Within r2SCAN, AlAs₂GaSb₄ (Cm) is found to have a cell volume per atom of 25.6 A^3/atom.
Within r²SCAN+rVV10, Ge₂Pb₃S₂Se₃ (R3m) is found to have a cell volume per atom of 25.2 A^3/atom.